Computed values

TiO on the mixed nitrogen/titanium-terminated TiN (100) surface
functional: rev-vdW-DF2
net Bader charge on the adsorbate: -0.03 e
work function change on adsorption (one adsorbate per 1.07 nm²): 0.19 eV
highest harmonic wavenumber of the adsorbate: 781 cm-1

COOH on EtCp-precovered Rh(111) (1.9 EtCp/nm²), A = 1.57 nm²
functional: rev-vdW-DF2
net Bader charge on the adsorbate: -0.38 e
work function change on adsorption: 0.17 eV
highest harmonic wavenumber of the adsorbate: 3495 cm-1

CH3CH(CH2)NH2/NiAl(100) (Al-terminated)
functional: rev-vdW-DF2
net Bader charge on the adsorbate: -0.84 e
work function change on adsorption (one adsorbate per 1.0 nm²): -0.75 eV
highest harmonic wavenumber of the adsorbate: 3323 cm-1

CHOH adsorbed on Mo(110) precovered with 1.1 PhMe per nm², A = 1.75 nm²
functional: rev-vdW-DF2
net Bader charge on the adsorbate: -0.83 e
work function change on adsorption: 0.00 eV
highest harmonic wavenumber of the adsorbate: 3575 cm-1

Mo(C6H6)2 adsorbed on Ru(0001)-(2×2)-O with 0.25 ML O in hcp hollows, not dissociated, surface concentration 0.99E14 cm-2
functional: r²SCAN+rVV10
remark: partly dissociated, with a bond stretched by over 18%; at best metastable, as a reacted form is lower in r2SCAN+rVV10; a bond of the surface opens
net Bader charge on the adsorbate: 0.90 e
work function change on adsorption: -1.60 eV

single-atom H adsorbate on the Ir(100) facet
functional: rev-vdW-DF2
net Bader charge on the adsorbate: -0.14 e
work function change on adsorption (one adsorbate per 1.19 nm²): 0.00 eV
highest harmonic wavenumber of the adsorbate: 1364 cm-1

BCl3 adsorbed on GaN(10-10), with one NH2 on each top Ga and one H on each top N, coverage 1.01 per nm², intact
functional: r²SCAN+rVV10
net Bader charge on the adsorbate: -0.06 e
vacuum level shift on adsorption: 1.34 eV

CF2 on F-terminated Si(111), all top-layer Si dangling bonds capped by F, not dissociated, surface concentration 0.87E14 cm-2
functional: r²SCAN+rVV10
remark: an idealized termination; at best metastable, as a reacted form is lower in r2SCAN+rVV10
net Bader charge on the adsorbate: 0.04 e
vacuum level shift on adsorption: -0.30 eV